First-principles data

Nb4Ru5In (P4/mmm) | r2SCAN meta-GGA (remark: metallic, and in good metals electrons carry most of the heat) | bulk over shear modulus: 5.77 | longitudinal sound speed: 5.13 km/s | transverse sound speed: 1.92 km/s | mean sound speed: 2.18 km/s | Debye temperature: 258 K | minimum lattice thermal conductivity: 0.79 W/(m K)
MgCrIr4Ga2 (P4/mmm) | r2SCAN meta-GGA (remark: metallic, and in good metals electrons carry most of the heat) | bulk over shear modulus: 1.87 | longitudinal sound speed: 5.16 km/s | transverse sound speed: 2.89 km/s | mean sound speed: 3.21 km/s | Debye temperature: 398 K | minimum lattice thermal conductivity: 1.1 W/(m K)
Nb9Ni4Ge (I4/mcm) | r2SCAN meta-GGA (remark: metallic, and in good metals electrons carry most of the heat) | bulk over shear modulus: 2.03 | longitudinal sound speed: 6.12 km/s | transverse sound speed: 3.34 km/s | mean sound speed: 3.73 km/s | Debye temperature: 445 K | minimum lattice thermal conductivity: 1.1 W/(m K)
CoGa$_2$Al (Cmcm, No. 63) | r2SCAN meta-GGA (remark: metallic, and in good metals electrons carry most of the heat) | bulk over shear modulus: 2.00 | longitudinal sound speed: 5.41 km/s | transverse sound speed: 2.96 km/s | mean sound speed: 3.30 km/s | Debye temperature: 409 K | minimum lattice thermal conductivity: 1.1 W/(m K)
Y$_6$MgTe$_8$ (Fm$\bar{3}$m, No. 225) | r2SCAN+rVV10 (remark: metallic, and in good metals electrons carry most of the heat) | bulk over shear modulus: 1.83 | longitudinal sound speed: 4.21 km/s | transverse sound speed: 2.37 km/s | mean sound speed: 2.64 km/s | Debye temperature: 251 K | minimum lattice thermal conductivity: 0.51 W/(m K)
AgCrGeSe3 (Cmcm) | r2SCAN meta-GGA | bulk over shear modulus: 2.03 | longitudinal sound speed: 3.66 km/s | transverse sound speed: 2.00 km/s | mean sound speed: 2.23 km/s | Debye temperature: 237 K | minimum lattice thermal conductivity: 0.54 W/(m K)
Zr$_6$CO$_2$N$_3$ (C2/m, No. 12) | r2SCAN meta-GGA (remark: metallic, and in good metals electrons carry most of the heat) | bulk over shear modulus: 1.84 | longitudinal sound speed: 7.45 km/s | transverse sound speed: 4.18 km/s | mean sound speed: 4.65 km/s | Debye temperature: 600 K | minimum lattice thermal conductivity: 1.7 W/(m K)
Ca$_3$AgIn (Cmcm, No. 63) | r2SCAN meta-GGA (remark: metallic, and in good metals electrons carry most of the heat) | bulk over shear modulus: 1.74 | longitudinal sound speed: 3.75 km/s | transverse sound speed: 2.14 km/s | mean sound speed: 2.38 km/s | Debye temperature: 228 K | minimum lattice thermal conductivity: 0.46 W/(m K)